First-principles data

Formula & Symmetry & System & Theory & Result \\
\hline
MgZnSeTe & R3m & P substituting for Se, 1 in 16 & PBEsol+D3(BJ) & computed widest DOS gap near the Fermi level E$_F$ 1.644 eV; computed E$_{gap}$ (HOMO-LUMO) 0.000 eV \\
In$_4$Ga$_2$Se$_5$S & #156 & - & HSE06+D3(BJ) & computed widest DOS gap near the Fermi level E$_F$ 1.236 eV; computed E$_{gap}$ (HOMO-LUMO) 1.236 eV \\
In4AlP4Sb & I-4m2 & Se substituting for P (next to 4 In), 1 in 12 & HSE06 & computed widest DOS gap near the Fermi level E$_F$ 0.705 eV; computed E$_{gap}$ (HOMO-LUMO) 0.000 eV \\
Al$_2$SnO$_5$ & #63 & neutral missing Al atom, simulation box of 48 atoms & DD-PBE0 & computed widest DOS gap near the Fermi level E$_F$ 3.604 eV; computed E$_{gap}$ (HOMO-LUMO) 3.604 eV; net magnetic moment of the simulation cell (spin only) 3 Bohr magnetons; maximum site-projected spin moment 0.785 Bohr magnetons \\
Tl3PO4 & P63 & Pb substituting for Tl, 16.7% Pb & HSE06 & computed widest DOS gap near the Fermi level E$_F$ 3.158 eV; computed E$_{gap}$ (HOMO-LUMO) 0.000 eV \\
calcium nitride hydride (Ca$_2$NH) & #227 & neutral missing N atom, simulation box of 32 atoms & r2SCAN & computed widest DOS gap near the Fermi level E$_F$ 0.894 eV; computed E$_{gap}$ (HOMO-LUMO) 0.000 eV \\
TaRuFeAl & #216 & - & DD-r²SCANH & computed widest DOS gap near the Fermi level E$_F$ 0.714 eV; computed E$_{gap}$ (HOMO-LUMO) 0.714 eV \\
MgCd7Te8 & Fmm2 & - & PBEsol & computed widest DOS gap near the Fermi level E$_F$ 0.846 eV; computed E$_{gap}$ (HOMO-LUMO) 0.846 eV \\